[rev-vdW-DF2] solid Rh(C6H8)(C5H4Me) (C6H8 has SMILES C1=CCCC=C1), hypothetical molecular crystal, P21/c, primitive cell containing 4 f.u., structure prototype: the Ir analog (remark: this method missed its lab check on differences between like compounds; this functional's sublimation energies depend on the pseudopotentials): molar enthalpy of sublimation at T = 298 K = 93.6 kJ mol⁻¹
[DD-r2SCAN] zinc-blende GaSb (F-43m), Cr on Ga's site, in its lowest form at each charge (remark: not checked against measurements): lowest principal value of the force dipole tensor at defect charge q = 0 (positive when it dilates the crystal) = -1.7 eV, intermediate principal elastic dipole component, charge 0 (sign convention: positive = expansive) = -0.9 eV, maximum eigenvalue of the elastic dipole tensor P_ij for q = 0 (positive = expansive) = 5.1 eV
[r2SCAN on HSE06 geometries] cubic yttrium oxide (Ia-3), N_O-Hf_Y complex, charge -1, spin 1/2, on the Y site with 6 O at a mean 2.28 Å, about C1 symmetry, nucleus: O with 4 Y at 2.21 to 2.28 Å, 4.15 Å from the atom with the most spin: quadrupolar coupling constant χ of oxygen-17 = -0.91 MHz, ∫(ρ↑ − ρ↓) dV over the atom's Voronoi cell = 0.063 electrons
[DD-r2SCAN] rutile SnO2 (P42/mnm), vacancy of Sn, net spin 1 μB at charge -1 and 2 μB at charge -2, in a metastable form at charge -1 (remark: may be a broken-symmetry spin state; one charge is never the lowest (negative U); such values missed their lab check): vertical PL energy, conduction band electron captured by the defect at q = -1 = 0.30 eV, vertical electron photoionization energy of the defect in charge state -2 = 2.80 eV, E_em for hole capture at q = -2 (vertical, if radiative) = 1.19 eV, vertical photoionization energy for hole emission from charge state -1 = 3.68 eV
[r²SCAN] hexagonal ruthenium (P63/mmc), pair of substitutional Al and Ti atoms on the Ru sublattice, 96 atoms in the defect-free supercell (remark: not checked against measurements; only an order of magnitude, with no vibrational entropy): log₁₀ K_pair at 100 °C (dilute-limit equilibrium ratio of pair concentration to the product of isolated-solute concentrations, all per host atom) = 1.7, log₁₀ K_pair at 400 °C (dilute-limit equilibrium ratio of pair concentration to the product of isolated-solute concentrations, all per host atom) = 1.4
[ωB97M-V//ωB97X-D3(BJ)] reactant complex of the gas-phase ligand exchange Rh(EtCp)(CO)2 + AlH3 → RhH(CO)2 + AlH2(EtCp), spin singlet (remark: not checked against measurements): enthalpy minus the summed enthalpies of the isolated reactants, all at 298 K = -74.1 kJ mol⁻¹
[r²SCAN] orthorhombic silicon carbodiimide nitride (Aea2), Mo_Si: d_NN(Mo–N) at q = -1 = 2.04 Å, displacement of Mo from the lattice site in charge state -1 = 0.43 Å, d_NN(Mo–N) at q = -3 = 1.74 Å, displacement of Mo from the lattice site in charge state -3 = 1.03 Å
[r2SCAN-D4//ωB97X-D3(BJ)] gas-phase abstraction reaction of O atoms with Zn(CH3)2 to give Zn(CH2)(CH3) and OH: reaction enthalpy ΔH_r (298 K) = -33.8 kJ mol⁻¹
[DD-r2SCAN] wurtzite AlN (P63mc), Ta on Al's site, net spin 1 μB at charge +1 and 2 μB at charge 0: ΔQ (+1/0) = 1.88 amu^½ Å, largest atomic displacement between the +1 and 0 charge states = 0.12 Å
[PBE0-D3(BJ)/SMD//B3LYP-D4] aqueous Si–Ge hydrolysis (cluster: SiH2(OH)-GeH3, model for: SiGe, reagent: H2O, assisting species: NH3), associative attack at 1 molar etchant, with 3 more water molecules included explicitly (remark: this method missed its lab check): Gibbs free energy of the product complex relative to the separated reactants at 25 °C = -52.3 kJ mol⁻¹
[HSE06] corundum (alumina), Hf_Al-Cl_O complex, charge +1, spin 1/2, about C1 symmetry, nucleus: Al with 6 O at 1.84 to 2.00 Å, 3.48 Å from the atom with the most spin: ²⁷Al C_Q = -4.69 MHz, quadrupole asymmetry parameter = 0.45, ∫(ρ↑ − ρ↓) dV over the atom's Voronoi cell = 0.006 electrons, PAW-sphere s spin population of the atom = 0.003 electrons, N_p↑ − N_p↓ in the atom's PAW sphere = 0.003 electrons, atomic d spin population ρ_d (PAW sphere) = 0.001 electrons
[r2SCAN+rVV10] otherwise clean InSb(110), reaction C2H5* → C2H5(g) (desorption of a radical) at a surface In atom, a neighbouring Sb bears nothing, 1.80 nm² cell: C–In bond length before bond breaking = 2.19 Å